Calculated properties

[HSE06 ΔSCF on r2SCAN+rVV10 geometries] hydroxylated wurtzite ZnO(0001), with 5.6 bridging OH per nm², surface Zn atom (bonded to 3 O, and to N of the adsorbate; 1.3 Å below the adsorbate-free surface's top heavy atom) beside intact adsorbed trisilylamine, coverage 0.92 per nm² (remark: its lab check passed, but had no case like this; the slab has an unscreened polarization field; the slab's own field lowers the top's lines by roughly 0.2 eV against the substrate's; its calibration, in a metal, may not carry over; at best metastable, as a reacted form is lower; a bond of the surface opens): core-level Zn 2p3/2 binding energy (from the vacuum level of the adsorbate-free surface, calibrated to one measured line) = 1024.52 eV